First-principles data

We ran optB88-vdW//r2SCAN+rVV10 on tetrakis(ethylmethylamido)hafnium adsorbed on a full inhibitor layer of trimethoxy(propyl)silane (bound by Si(nPr)(OMe)3 + H* → SiC5H13O2* + CH4O; 2.5 per nm²) on OH-terminated amorphous HfO$_{2}$ (6.7 OH nm⁻²) (1.19 nm² of surface per supercell) (remark: not checked against measurements; one patch of a glass that a learned potential made) and found that its molecular adsorption energy (negative if bound) is -1.06 eV.
When a surface Si atom (bonded to 4 Si; 2.9 Å below the surface's top heavy atom; one of 8 alike) of Si(100)-(2×1) slab with one NH$_{2}$ at the same end of every dimer in a row and one H at the opposite end is calculated with r2SCAN ΔSCF on r2SCAN+rVV10 geometries, the Si 2p3/2 XPS binding energy on the vacuum scale with single-line experimental calibration is 103.11 eV, the ΔE$_{B}$(Si 2p3/2) relative to the substrate line is -0.14 eV, the Si 2p3/2 core-level shift excluding final-state screening, relative to the same line of the substrate is -0.20 eV and the final-state contribution to the Si 2p3/2 core-level shift relative to the substrate peak is 0.06 eV.
We ran RPBE on rescaled r2SCAN geometries on a pair of substitutional Mo and S atoms on the Cu sublattice of Cu (copper) in #225 (108-site cell, d$_{pair}$ = 2.38 Å, site-to-site distance 2.53 Å, 4 host neighbors in common) (remark: the same calculation in r2SCAN missed its lab check on indium's pairs in Cu and Ag; the interaction reaches far, so further shells and periodic images may matter) and found that its binding energy E$_{b}$ (positive values indicate an attractive interaction) is 0.338 eV.
When monoclinic ZrO$_{2}$, space group P21/c, doped with strontium (3.12% of cation sites) and containing 1.56% compensating oxygen vacancies (in-plane cell vectors of the polar phase's (001) plane scaled by +3% biaxial strain, own orientation of lowest energy, one special quasi-random Zr$_{31}$SrO$_{63}$ cell) is calculated with DFT (PBEsol) (remark: not checked against measurements), the min(a$_{pc}$, b$_{pc}$, c$_{pc}$) is 5.121 Å, the intermediate edge length of the pseudocubic cell is 5.207 Å and the long-axis lattice parameter of the pseudocubic cell is 5.425 Å.